Simulation summary

Crystal	System	Method	Remark	Work function of the bare surface [eV]
bare Cu(111) substrate	ordered monolayer of the thiol C8H18S (R-SH → RS* + ½ H2, R = octyl), coverage 3.64 molecules nm⁻², 1 per surface cell	BEEF-vdW on rev-vdW-DF2 geometries	not checked against measurements	4.99